Calculated properties

compound	space group	system	functional	result
CuSn4	Ccce	-1% [010] uniaxial strain	HISS	volume 23.6 Å^3/atom
Ca2CuZn3	R-3m	-	DFT-PBEsol	DOS within ~0.2 eV of EF 0.546 states/eV per atom; Voigt–Reuss–Hill shear modulus 30.39 GPa; Young's modulus E in the Hill approximation 77.85 GPa; stiffness matrix element C11 101.7 GPa; stiffness matrix element C12 37.80 GPa; stiffness matrix element C13 37.67 GPa
CaPtFeSi2	I-4m2	-	DFT-r2SCAN	formation energy from the elements -0.67 eV/atom
Ti4PtAg	P4/mmm	-	DFT-HSE06	computed band-gap energy 0.00 eV